DFT results

- intermetallic MnAl, (100) surface slab, thickness: approx. 8 Å, indexing: ordered cell, substitution: Sn for outermost Al: MS-PBEl mean density of states in a window of roughly ±0.2 eV centred on E_F 0.607 states/eV per atom, spin polarization P close to the Fermi level -20.44 %, maximum local spin moment 2.821 Bohr magnetons
- Co2PtNi8 (space group C2/m), (001) surface, 10.7 Å film: PBEsol mean density of states in a window of roughly ±0.2 eV centred on E_F 1.287 states/eV per atom, spin polarization P close to the Fermi level -73.24 %, maximum local spin moment 1.994 Bohr magnetons
- intermetallic Mo₅Pt₄(110) slab (space group I4/mmm), 17.7 Å thick layer: HSE06 mean density of states in a window of roughly ±0.2 eV centred on E_F 0.683 states/eV per atom
- intermetallic BaMgAu₂Zn(100) slab (space group I4̄m2), 6.5 Å thick layer: HSE06 mean density of states in a window of roughly ±0.2 eV centred on E_F 0.359 states/eV per atom
- intermetallic MoPd₄(101̄1) slab (space group R3̄m), 9.5 Å thick layer: r2SCAN+D3(BJ)-ATM (remark: doubtful) mean density of states in a window of roughly ±0.2 eV centred on E_F 1.242 states/eV per atom
- NiNbP₂ (nickel niobium phosphide) (space group P6₃/mmc), (112̄0) surface, 8.4 Å thick layer: vdW-DF2 mean density of states in a window of roughly ±0.2 eV centred on E_F 0.456 states/eV per atom
- Sr4Ag (space group I4/m), (001) surface, 4.0 Å film: r2SCAN+D3(BJ) (remark: doubtful) mean density of states in a window of roughly ±0.2 eV centred on E_F 0.740 states/eV per atom
- intermetallic SrPdAuSn₂(100) slab (space group P4/nmm), 7.0 Å thick layer: r2SCAN+SOC mean density of states in a window of roughly ±0.2 eV centred on E_F 0.442 states/eV per atom
- intermetallic YPd₂Zn₄(100) slab (space group P4₂/mnm), 11.0 Å thick layer: optB88-vdW mean density of states in a window of roughly ±0.2 eV centred on E_F 0.484 states/eV per atom
- intermetallic Co₄Pd(101̄1) slab (space group R3̄m), 6.6 Å thick layer: HSE06 (remark: doubtful: the cells may be in different spin or electronic states, so their differences needn't come from the stated change) mean density of states in a window of roughly ±0.2 eV centred on E_F 0.289 states/eV per atom, spin polarization P close to the Fermi level -25.72 %, maximum local spin moment 2.215 Bohr magnetons
- Fe5As (space group Cmmm), (010) surface, 11.8 Å film: BEEF-vdW mean density of states in a window of roughly ±0.2 eV centred on E_F 0.966 states/eV per atom, spin polarization P close to the Fermi level -26.54 %, maximum local spin moment 2.635 Bohr magnetons
- Ca3Mg2In3 (space group Immm), (010) surface, 12.3 Å film: LDA mean density of states in a window of roughly ±0.2 eV centred on E_F 0.642 states/eV per atom